m-hafnium oxide, C–Nb defect pair (CO–NbHf), charge -2, spin 1/2, on the O site with 4 Hf at a mean 2.20 Å, about C1 symmetry, nucleus: O with 3 Hf at 2.12 to 2.14 Å and 1 Nb at 2.36 Å, 2.36 Å from the atom with the most spin by DD-PBE0 on HSE06 geometries => ¹⁷O Fermi contact term -6.71 MHz, electron–nuclear dipolar coupling constant T for ¹⁷O (A∥ = A_iso + 2T) -2.11 MHz, e²qQ/h for ¹⁷O -0.67 MHz, site spin magnetisation (Voronoi-cell integration) 0.018 electrons
rutile titanium dioxide [P4₂/mnm], Ru on the Ti site (RuTi), charge 0, spin 1, about D2h symmetry, nucleus: O with 3 Ti at 1.94 to 1.98 Å, 4.58 Å from the atom with the most spin, mean of 8 alike by DD-PBE0 on HSE06 geometries => ¹⁷O Fermi contact term -0.11 MHz, electron–nuclear dipolar coupling constant T for ¹⁷O (A∥ = A_iso + 2T) -0.27 MHz, e²qQ/h for ¹⁷O 1.45 MHz, site spin magnetisation (Voronoi-cell integration) 0.002 electrons